First-principles data

- HfO2: monoclinic HfO2 with 2 O added, in charge state −2, structure 8f466c: PBEsol energy from the start 0.10 eV
- Si: silicon with 1 As and 3 Si added, in charge state +2, structure 10bf9e: PBEsol energy from the start -0.45 eV
- Ge: the Ge(001) surface with 3 O and 1 P added, structure 2a28c8: r2SCAN meta-GGA energy from the start -0.67 eV
- ZrO2: monoclinic ZrO2 with 1 C and 2 Si added, and 2 Zr removed, structure d6abef: PBEsol energy from the start 0.09 eV
- SiC: 4H-SiC with 3 Cl and 1 Si added, in charge state +2, structure d86e7b: r2SCAN meta-GGA energy from the start 0.36 eV
- C: diamond with 1 C and 3 H added, in charge state +1, structure e65a16: PBEsol energy from the start -1.90 eV
- InAs: the InAs(110) surface with 1 O and 1 Si added, structure 1bb8fd: PBEsol energy from the start -0.70 eV
- InSe: monolayer InSe with 3 S added and 1 Se removed, structure 3219b1: r2SCAN meta-GGA energy from the start 0.04 eV
- GaN: GaN with 1 F, 1 O and 2 H added, and 1 Ga and 1 N removed, in charge state −1, structure 80e9b8: PBEsol energy from the start -6.81 eV
- Cu: the Cu(111) surface with 1 Cl, 2 O and 1 H added, structure 820a7a: r2SCAN meta-GGA energy from the start -1.10 eV